Calculations on a C atom (in C12H34N4Zr; bonded to 3 H and C; C-C 1.52 Å) of reacted Zr(NEtMe)4 (turned into C12H34N4Zr (with H2 from the slab, on O)) on OH-terminated α-cristobalite SiO$_2$(101) bearing 4.9 single Si–OH groups per square nanometer (coverage 0.61 per nm²) with PBEsol ΔSCF on r2SCAN+rVV10 geometries (remark: its lab check passed, but had no case like this; other products may be lower) yield a C 1s core ionization energy (relative to the vacuum level of the surface with no adsorbate, calibrated using one experimental peak) of 290.59 eV.